First-principles data

[B3LYP] Ca1 Cu4 O4 Sr1 (#119) (remark: doubtful: it includes the strain energy of another functional's geometry): mixing energy relative to SrCu2O2 and CaCu2O2 in the I41/amd structure = 5.353 meV per atom